DFT results

C at the Σ7 (21-30)[0001] symmetric tilt grain boundary in hcp Ru (interstitial, 3.28 solute atoms per nm²) was studied in r²SCAN + Landauer transport (remark: this method missed its lab check on pure metals' clean boundaries; may not be converged), where its excess specific resistance relative to the clean boundary equals 0.106 fΩ m², its RA equals 0.682 fΩ m², its mean reflection coefficient for electrons equals 50.0 % and its ballistic Landauer conductance per unit area equals 0.7328 ×10¹⁵ S/m².
Al at the Σ11 (113) symmetric tilt boundary about [1-10] in fcc Ir (occupying Ir lattice sites, 1.17 solutes per nm²) was studied in PBEsol + Landauer transport (remark: the same calculation in r2SCAN missed its lab check on pure metals' clean boundaries; may not be converged), where its excess specific resistance relative to the clean boundary equals 0.073 fΩ m², its RA equals 0.351 fΩ m², its mean reflection coefficient for electrons equals 41.9 % and its ballistic Landauer conductance per unit area equals 1.192 ×10¹⁵ S/m².
substitutional Mg on the Al site at the Σ5(310)[001] symmetric tilt grain boundary of CsCl-type NiAl (1.29 solutes per nm² of boundary) was studied in PBEsol + Landauer transport (remark: the same calculation in r2SCAN missed its lab check on pure metals' clean boundaries; may not be converged), where its excess specific resistance relative to the clean boundary equals -0.004 fΩ m², its RA equals 0.552 fΩ m², its mean reflection coefficient for electrons equals 35.7 % and its ballistic Landauer conductance per unit area equals 0.6471 ×10¹⁵ S/m².
Ti at the symmetric Σ9 (221)[1-10] tilt GB in Cu (fcc) (occupying Cu lattice sites, 2.61 solutes per nm²) was studied in PBEsol + Landauer transport (remark: the same calculation in r2SCAN missed its lab check on pure metals' clean boundaries; may not be converged), where its excess specific resistance relative to the clean boundary equals 0.335 fΩ m², its RA equals 0.582 fΩ m², its mean reflection coefficient for electrons equals 39.9 % and its ballistic Landauer conductance per unit area equals 0.6858 ×10¹⁵ S/m².